{"formula": "ZrGa16La7O36", "sg": "P1", "xc": "HSEsol", "remark": "the magnetic order is undecided", "largest local moment [Bohr magnetons]": 0.07, "saturation magnetization [T]": 0.02}
{"formula": "Zr31CrN32", "sg": "Pm-3m", "xc": "GGA-PBEsol", "remark": "the magnetic order is undecided", "largest local moment [Bohr magnetons]": 1.97, "saturation magnetization [T]": 0.03, "magnitude of the spin polarization at the Fermi level [%]": 4, "FM stabilisation energy against the most favourable competing order [meV per magnetic atom]": -4}
{"formula": "Ru13Mn3", "sg": "Amm2", "xc": "r²SCAN", "largest local moment [Bohr magnetons]": 3.43, "saturation magnetization [T]": 0.08, "magnitude of the spin polarization at the Fermi level [%]": 0.00, "FM stabilisation energy against the most favourable competing order [meV per magnetic atom]": -138}
{"formula": "NaMn2O4", "sg": "P-1", "xc": "r2SCAN+U", "largest local moment [Bohr magnetons]": 3.31, "saturation magnetization [T]": 0.00, "FM stabilisation energy against the most favourable competing order [meV per magnetic atom]": -23}